DFT results

We ran SCAN on the La-Y-Rh-In compound LaYRh2In4 (space group #12) (under 3 GPa) and found that its near-Fermi-level density of states (DOS, window half-width ≈ 0.4 eV) is 0.456 states/eV per atom.

We ran HSE06 hybrid DFT on the Zr-Ta-Pt-Pd compound Zr3TaPt4Pd8 (space group #139) and found that its near-Fermi-level density of states (DOS, window half-width ≈ 0.4 eV) is 0.599 states/eV per atom.

We ran HSE06 hybrid DFT on the Ta-Ti-Nb compound Ta2TiNb12 (space group #87) (-2.25% uniaxial deformation along [001], cell otherwise fixed) and found that its near-Fermi-level density of states (DOS, window half-width ≈ 0.4 eV) is 1.148 states/eV per atom, its E(ε) − E(0) is 6.966 meV atom⁻¹ and its uniaxial stress σ (positive in tension) is -5.889 GPa.

When the Mg-Rh-Pt compound Mg6RhPt5 (space group #65) (-3% uniaxial deformation along [010]) is calculated with DFT (PBEsol), the near-Fermi-level density of states (DOS, window half-width ≈ 0.4 eV) is 0.279 states/eV per atom, the E(ε) − E(0) is 3.271 meV atom⁻¹ and the uniaxial stress σ (positive in tension) is -2.685 GPa.